{"formula": "LaHfSbO6", "sg": "P312", "xc": "DFT (r2SCAN)", "remark": "signs depend on the cell's orientation", "piezoelectric matrix element d14 (strain-charge form) [pC/N]": -3.0, "piezoelectric matrix element d22 (strain-charge form) [pC/N]": 1.5}
{"formula": "La4MnOS6", "sg": "P63mc", "xc": "r2SCAN and HSE06", "remark": "signs depend on the cell's orientation", "piezoelectric matrix element d15 (strain-charge form) [pC/N]": -26.7, "piezoelectric matrix element d31 (strain-charge form) [pC/N]": 1.7, "piezoelectric matrix element d33 (strain-charge form) [pC/N]": -7.6}
{"formula": "LaY3O6", "sg": "C2, monoclinic", "xc": "DFT (r2SCAN)", "remark": "signs depend on the cell's orientation", "piezoelectric matrix element d34 (strain-charge form) [pC/N]": -0.5, "piezoelectric matrix element d36 (strain-charge form) [pC/N]": 0.1}
{"formula": "Ag2MgGeS4", "sg": "Pmn21, orthorhombic", "xc": "DFT (r2SCAN)", "remark": "signs depend on the cell's orientation", "piezoelectric matrix element d15 (strain-charge form) [pC/N]": -9.2, "piezoelectric matrix element d24 (strain-charge form) [pC/N]": -15.1, "piezoelectric matrix element d31 (strain-charge form) [pC/N]": -2.8, "piezoelectric matrix element d32 (strain-charge form) [pC/N]": -5.2, "piezoelectric matrix element d33 (strain-charge form) [pC/N]": 7.5}
{"formula": "ZnBe3Te4", "sg": "P-43m", "xc": "DFT (r2SCAN)", "remark": "signs depend on the cell's orientation", "piezoelectric matrix element d14 (strain-charge form) [pC/N]": -4.2}
{"formula": "chalcopyrite CdSnP2", "sg": "I-42d", "xc": "r2SCAN+rVV10 and r2SCAN", "remark": "signs depend on the cell's orientation", "piezoelectric matrix element d14 (strain-charge form) [pC/N]": 2.9, "piezoelectric matrix element d36 (strain-charge form) [pC/N]": 1.2}
{"formula": "bismuth orthotantalate (BiTaO4)", "sg": "Pnc2, orthorhombic", "xc": "DFT (r2SCAN)", "remark": "signs depend on the cell's orientation", "piezoelectric matrix element d15 (strain-charge form) [pC/N]": 114, "piezoelectric matrix element d24 (strain-charge form) [pC/N]": 86.8, "piezoelectric matrix element d31 (strain-charge form) [pC/N]": -1.8, "piezoelectric matrix element d32 (strain-charge form) [pC/N]": 6.5, "piezoelectric matrix element d33 (strain-charge form) [pC/N]": 11.9}
{"formula": "In7GeIrO8", "sg": "F-43m", "xc": "DFT (r2SCAN)", "remark": "signs depend on the cell's orientation", "piezoelectric matrix element d14 (strain-charge form) [pC/N]": -12.1}
{"formula": "CaCu2SiSe4", "sg": "I-42m", "xc": "DFT (r2SCAN)", "remark": "signs depend on the cell's orientation", "piezoelectric matrix element d14 (strain-charge form) [pC/N]": -11.9, "piezoelectric matrix element d36 (strain-charge form) [pC/N]": -87.0}
{"formula": "Ga3Al2P3S3", "sg": "Pmm2, orthorhombic", "xc": "DFT (r2SCAN)", "remark": "signs depend on the cell's orientation", "piezoelectric matrix element d15 (strain-charge form) [pC/N]": 3.2, "piezoelectric matrix element d24 (strain-charge form) [pC/N]": 6.3, "piezoelectric matrix element d31 (strain-charge form) [pC/N]": 0.3, "piezoelectric matrix element d32 (strain-charge form) [pC/N]": 0.1, "piezoelectric matrix element d33 (strain-charge form) [pC/N]": -0.4}
{"formula": "zirconium phosphate sulfate (Zr2(PO4)2(SO4))", "sg": "Cc, monoclinic", "xc": "DFT (r2SCAN)", "remark": "signs depend on the cell's orientation", "piezoelectric matrix element d11 (strain-charge form) [pC/N]": 0.9, "piezoelectric matrix element d12 (strain-charge form) [pC/N]": -0.1, "piezoelectric matrix element d13 (strain-charge form) [pC/N]": -0.3, "piezoelectric matrix element d15 (strain-charge form) [pC/N]": -0.8, "piezoelectric matrix element d24 (strain-charge form) [pC/N]": 1.7, "piezoelectric matrix element d26 (strain-charge form) [pC/N]": 1.0}
{"formula": "strontium copper borate (SrCu2(BO3)2)", "sg": "I-42m, tetragonal", "xc": "r2SCAN and HSE06", "remark": "signs depend on the cell's orientation", "piezoelectric matrix element d14 (strain-charge form) [pC/N]": -2.7, "piezoelectric matrix element d36 (strain-charge form) [pC/N]": -0.3}
{"formula": "Cu2MnSiS4", "sg": "Pmn21, orthorhombic", "xc": "r2SCAN and PBEsol+U", "remark": "signs depend on the cell's orientation", "piezoelectric matrix element d15 (strain-charge form) [pC/N]": -1.8, "piezoelectric matrix element d24 (strain-charge form) [pC/N]": -3.6, "piezoelectric matrix element d31 (strain-charge form) [pC/N]": -2.1, "piezoelectric matrix element d32 (strain-charge form) [pC/N]": -1.7, "piezoelectric matrix element d33 (strain-charge form) [pC/N]": 3.4}
{"formula": "ordered Mg0.5Cd0.5Te", "sg": "R3m, rhombohedral", "xc": "r2SCAN+rVV10 and r2SCAN", "remark": "signs depend on the cell's orientation", "piezoelectric matrix element d15 (strain-charge form) [pC/N]": 2.3, "piezoelectric matrix element d22 (strain-charge form) [pC/N]": 2.9, "piezoelectric matrix element d31 (strain-charge form) [pC/N]": 2.0, "piezoelectric matrix element d33 (strain-charge form) [pC/N]": -4.2}
{"formula": "verneite (Na2Ca3Al2F14)", "xc": "DFT (r2SCAN)", "remark": "signs depend on the cell's orientation", "piezoelectric matrix element d14 (strain-charge form) [pC/N]": 4.4}
{"formula": "MgMn3CrO8", "sg": "Cm, monoclinic", "xc": "r2SCAN+U and HSE06", "remark": "signs depend on the cell's orientation", "piezoelectric matrix element d11 (strain-charge form) [pC/N]": 0.3, "piezoelectric matrix element d12 (strain-charge form) [pC/N]": -0.6, "piezoelectric matrix element d13 (strain-charge form) [pC/N]": -0.2, "piezoelectric matrix element d15 (strain-charge form) [pC/N]": -2.7, "piezoelectric matrix element d24 (strain-charge form) [pC/N]": -2.5, "piezoelectric matrix element d26 (strain-charge form) [pC/N]": -1.0}